Calculations on the reaction Al(CH3)(Cp)* → Al(CH3)* + (Cp)* on Al-terminated D023-ZrAl3(110) with rev-vdW-DF2 (remark: this method missed its lab check; no saddle, as the path falls straight to the products; the top lies below the separated reactants or products) yield an energy barrier of the proposed pathway from the adsorbed reactant of -0.07 eV.

With r2SCAN+rVV10//rev-vdW-DF2, we obtain for the surface reaction SiH3Cl* → SiH2Cl* + H* on the silicon-terminated (111) face of C54-phase TiSi2 at an initial N(CH3)2 coverage of 3.7 per nm² (1.36 nm² cell) (remark: the same calculation in rev-vdW-DF2 missed its lab check on clean surfaces' barriers; an adsorbed state may be short-lived; it may split as it lands; no saddle, as the path falls straight to the products) an energy barrier of the proposed pathway from the adsorbed reactant of 0.07 eV.

Calculations on the reaction NiCp(NO)* → Ni(NO)* + (Cp)* on Al-terminated Ni2Al3(10-11) with optB88-vdW//rev-vdW-DF2 (remark: the same calculation in rev-vdW-DF2 missed its lab check; it probably has a faster way to split; no saddle, and the path may rise further) yield an energy barrier of the proposed pathway from the adsorbed reactant of 0.33 eV and an E_max of the proposed path vs. gas-phase reactant of -3.14 eV.

Calculations on the reaction Mo((CH3)3CN)Cl2* → Mo((CH3)3CN)Cl* + Cl* on Mo(110) with RPBE//rev-vdW-DF2 (remark: a bond is so stretched that an adsorbate may be little more than its pieces; no saddle, as the path falls straight to the products; the top lies below the separated reactants or products) yield an energy barrier of the proposed pathway from the adsorbed reactant of -0.03 eV.

With RPBE//rev-vdW-DF2, we obtain for the reaction RhCl(PF3)2* → Rh(PF3)2* + Cl* on Rh(111) precovered with 5.1 C2H5 per nm² (1.57 nm² cell) (remark: the barrier may be too high, as the path starts above the reactants' lowest state; no saddle was found on the path; the reactant is unbound in this method, so this means little) an energy barrier of the proposed pathway from the adsorbed reactant of 0.31 eV.

Calculations on H2* → 2 H* on ethylbenzene-precovered Ru(10-15) (2.4 PhEt nm⁻²) (1.69 nm² cell, PhEt: ethylbenzene) with RPBE//rev-vdW-DF2 (remark: an adsorbed state may be short-lived; it may split as it lands; getting through the layer probably has a higher barrier; no saddle, as the path falls straight to the products; the top lies below the separated reactants or products) yield an energy barrier of the proposed pathway from the adsorbed reactant of -0.16 eV.

Calculations on the reaction Ti(C2H5)CpCl2* → TiCpCl2* + C2H5* on Al-terminated Al3Ti(110) with r2SCAN+rVV10//rev-vdW-DF2 (remark: the same calculation in rev-vdW-DF2 missed its lab check; a bond is so stretched that an adsorbate may be little more than its pieces; may include the slab's own magnetism; no saddle was found on the path) yield an energy barrier of the proposed pathway from the adsorbed reactant of 0.39 eV.

With rev-vdW-DF2, we obtain for hydrogen transfer from SiH2Cl* to the Sc/Si-terminated ScSi(010) surface (c < a < b axis convention) to give SiHCl* and H* (remark: this method missed its lab check; the barrier may be far too high, as the top wasn't joined to the reactant; no saddle, as the path falls straight to the products) an energy barrier of the proposed pathway from the adsorbed reactant of 0.47 eV.

Calculations on Si3H8(ads) → SiH3SiH2SiH2(ads) + H(ads) on NbSi2(10-12) (Si termination, Br precoverage 6.5 nm⁻²) (1.53 nm² cell) with rev-vdW-DF2 (remark: this method missed its lab check on clean surfaces' barriers; the surface itself rearranges; an adsorbed state may be short-lived; the layer rearranges into a higher form than its reference, and a lower one may exist; the barrier may be far too high, as the top wasn't joined to the reactant; getting through the layer probably has a higher barrier; no saddle, as the path falls straight to the products) yield an energy barrier of the proposed pathway from the adsorbed reactant of 0.42 eV and a maximum energy along the proposed path relative to the separately adsorbed products of 0.65 eV.

Calculations on the reaction AlH2(acac)* → AlH2* + acac* on Al/Cu-terminated η2-CuAl(001) (axes b < c < a) (acac: acetylacetonate) with RPBE//rev-vdW-DF2 (remark: no saddle was found on the path) yield an energy barrier of the proposed pathway from the adsorbed reactant of 0.88 eV and an E_max of the proposed path vs. gas-phase reactant of -0.22 eV.

With rev-vdW-DF2, we obtain for breakdown of CNH already adsorbed on Si/Ti-terminated Ti5Si3(0001) into NH* and adsorbed C (remark: this method missed its lab check; the program warned about an electronic state; an adsorbed atom has sunk below the surface; no saddle was found on the path) an energy barrier of the proposed pathway from the adsorbed reactant of 0.01 eV.

With rev-vdW-DF2, we obtain for the reaction Ni(dmap)* → Ni* + dmap* on Ni(111) (dmap: 1-dimethylamino-2-propoxide) (remark: this method missed its lab check; no saddle, as the path falls straight to the products) an energy barrier of the proposed pathway from the adsorbed reactant of 0.54 eV.